formula & case & theory & remark & log10 of the forward rate constant in s⁻¹ (200 °C, per site at unit coverages) & log10 of the forward rate constant in s⁻¹ (300 °C, per site at unit coverages) & log10 of the forward rate constant in s⁻¹ (400 °C, per site at unit coverages) & log10 of the backward rate constant in s⁻¹ (300 °C, per site at unit coverages) \\
\hline
reaction Mo(acac)* + O* → Mo(CH3C(O)CHC(CH2)O)* + OH* on Mo(321) & acac: acetylacetonate & harmonic transition-state theory on rev-vdW-DF2 & this method missed its lab check on barriers; the barrier may be too low, as DFT didn't follow the whole path & 0.6 & 2.6 & 4.1 & 3.2 \\